Computed values

Compound, Space group, experiment, Functional, Result
SnRuF8, P4/mmm, -, r²SCAN, net magnetization 0.29 μB/atom
monoclinic platinum tetrabromide (PtBr₄), "C2/c, no. 15", -, HSE06, calculated band gap 1.82 eV
tetragonal NaCaRh₄As₄, "P4/mmm, no. 123", -, r²SCAN, net magnetization 0.00 μB/atom
tetragonal Mg₂ZnBeSe₄, "I4̄, no. 82", -, r2SCANh, calculated band gap 3.70 eV
orthorhombic YScPt, "Pnma, no. 62", -, r²SCAN, cell volume per atom 22.5 A^3/atom
BOF, Pmc21, -, r2SCAN+D4, volumetric mass density 2.42 g cm⁻³
LiTlSnO4, Imma, -, HSE06, calculated band gap 2.63 eV
tetragonal Sr₂ZrF₈, "I4̄2m, no. 121", -, r²SCAN, volumetric mass density 4.06 g cm⁻³; E_hull (compound itself excluded from the hull) 62 meV atom⁻¹; crystal binding energy relative to isolated atoms 5.62 eV atom⁻¹
tetragonal Sr₂FeO₂(BO₃), "P4̄2₁m, no. 113", -, r2SCAN+U, calculated Eg (direct) 2.50 eV
gray arsenic, -, "As (γ, yellow, cubic): formation enthalpy = 3.5 kcal/mol (298 K, relative to gray alpha As)", GGA-PBE, formation enthalpy 0.00 eV atom⁻¹
tetragonal Ta₄VC₅, "I4/mmm, no. 139", -, r²SCAN, cell volume per atom 10.8 A^3/atom
orthorhombic BaSrPtH₆, "Pbam, no. 55", -, DD-r2SCANH with spin-orbit coupling, calculated band gap 2.50 eV
Lu2FeGa8, P4/mmm, -, r²SCAN, cell volume per atom 17.2 A^3/atom
rhombohedral potassium chromium disulfide (KCrS₂), "R3̄m, no. 166", -, spin-polarised G0W0@HSE06 (with PBE+U's spin-orbit coupling added), "splitting between majority- and minority-spin CBMs (HSE06-based G0W0, SOC included) 0.32 eV; QP band gap Eg (G0W0/HSE06, with SOC) 3.29 eV; energy of the lowest unoccupied d state above the CBM (G0W0 on HSE06, with SOC) 0.00 eV"
orthorhombic magnesium germanium nitride, "Pna2₁, no. 33", -, GGA-PBE, net magnetization 0.00 μB/atom
cubic CsK₂As, "Fm3̄m, no. 225", -, r2SCAN+rVV10, cell volume per atom 34.2 A^3/atom